{"formula": "Ba₂AuP", "case": "film, in (110) orientation,, about 8 Å thick (on the ordered crystal's own axes), with As for the outermost P", "xc": "LDA", "conduction band minimum below the vacuum level [eV]": 3.1}
{"formula": "Ca₂ZrO₄(010) slab", "sg": "Pbam", "case": "14.7 Å film", "xc": "SCAN+rVV10", "conduction band minimum below the vacuum level [eV]": 1.3}
{"formula": "MgCdZn3Te5", "case": "(010) film, about 9 Å thick (on the ordered crystal's own axes)", "xc": "HISS", "conduction band minimum below the vacuum level [eV]": 3.0}
{"formula": "MgHg₂Se₃(010) slab", "sg": "Imm2", "case": "12.9 Å film", "xc": "HSE06", "conduction band minimum below the vacuum level [eV]": 4.7}
{"formula": "SrIn₂I₄(001) slab", "sg": "C2/m", "case": "16.4 Å film", "xc": "r2SCAN", "conduction band minimum below the vacuum level [eV]": 2.8}
{"formula": "CuGa₂AsTe₂", "case": "film, in (100) orientation,, about 10 Å thick (on the ordered crystal's own axes), with Sb for the outermost As", "xc": "HSE06", "conduction band minimum below the vacuum level [eV]": 4.0}
{"formula": "Rh2O3(II)-type iron(III) oxide(100) slab", "sg": "Pbcn", "case": "6.9 Å film", "xc": "HSE06", "remark": "doubtful", "conduction band minimum below the vacuum level [eV]": 4.6, "measured": "Fe2O3 (α, R-3c): electron affinity 4.5 eV"}
{"formula": "chromium disulfide", "sg": "R3m", "case": "isolated sheet, 3 layers", "xc": "rMGGAC", "remark": "doubtful", "conduction band minimum below the vacuum level [eV]": 5.4}
{"formula": "Pb₂SnS₃(100) slab", "sg": "Immm", "case": "8.3 Å film", "xc": "HSE06", "conduction band minimum below the vacuum level [eV]": 3.1}
{"formula": "ScInS₃", "sg": "Cmc2₁", "case": "isolated sheet, 2 layers", "xc": "HISS", "conduction band minimum below the vacuum level [eV]": 4.1}
{"formula": "LuYO4", "sg": "Cm", "case": "(010) surface, 9.1 Å film", "xc": "HSEsol+SOC", "conduction band minimum below the vacuum level [eV]": 1.1}
{"formula": "CaP₄(010) slab", "sg": "P2₁/c", "case": "5.2 Å film", "xc": "r²SCAN+D3(BJ)-ATM", "conduction band minimum below the vacuum level [eV]": 4.6}
{"formula": "ordered Si₀.₅Sn₀.₅(001) slab", "sg": "P4₃22", "case": "7.4 Å film, hydrogen-capped", "xc": "vdW-DF-cx", "conduction band minimum below the vacuum level [eV]": 3.6}
{"formula": "SrHN(001) slab", "sg": "Cmcm", "case": "13.6 Å film", "xc": "LDA", "conduction band minimum below the vacuum level [eV]": 1.8}
{"formula": "Y2Ge3N4O3", "case": "(100) film, about 8 Å thick (on the ordered crystal's own axes)", "xc": "LDA", "conduction band minimum below the vacuum level [eV]": 4.0}
{"formula": "SrScAgSSe₂(110) slab", "sg": "Cmcm", "case": "3.8 Å film", "xc": "HSE06", "conduction band minimum below the vacuum level [eV]": 3.2}
{"formula": "RbNaTlBi", "case": "film, in (112̄0) orientation,, about 11 Å thick (on the ordered crystal's own axes), with In for the outermost Na", "xc": "LDA", "conduction band minimum below the vacuum level [eV]": 3.4}
{"formula": "magnesium cyanamide(101̄0) slab", "sg": "R3̄m", "case": "4.7 Å film", "xc": "HSE06", "conduction band minimum below the vacuum level [eV]": 3.4}
{"formula": "WC-type ZrSe(112̄0) slab", "case": "15.9 Å film", "xc": "HSE06", "conduction band minimum below the vacuum level [eV]": 3.2}
{"formula": "KO₃Br(112̄0) slab", "sg": "R3m", "case": "8.9 Å film", "xc": "HSE06@PBE", "conduction band minimum below the vacuum level [eV]": 1.9}
{"formula": "AgZnGaTe₃(010) slab", "sg": "Cm", "case": "4.3 Å film", "xc": "AM05", "conduction band minimum below the vacuum level [eV]": 3.0}
{"formula": "SrBeAsH(112̄0) slab", "sg": "P3m1", "case": "4.0 Å film", "xc": "r²SCAN+D3(BJ)", "conduction band minimum below the vacuum level [eV]": 2.4}
{"formula": "MnPbTeO₆(112̄0) slab", "sg": "P312", "case": "7.7 Å film", "xc": "HSE06", "remark": "not the ground state", "conduction band minimum below the vacuum level [eV]": 4.9}
{"formula": "FrLuS₂(112̄0) slab", "sg": "R3̄m", "case": "6.0 Å film", "xc": "PBEsol", "conduction band minimum below the vacuum level [eV]": 2.2}